Calculated properties

When ZrIn₃ (#139) is calculated with hybrid DFT (HSE06), the density of states within about 0.2 eV of the Fermi energy is 0.286 states/eV per atom and the avg. Fermi velocity vF is 7.963 10⁵ m/s.
When TaNbRu₃Co₃ (#115) is calculated with WC, the density of states within about 0.2 eV of the Fermi energy is 1.115 states/eV per atom.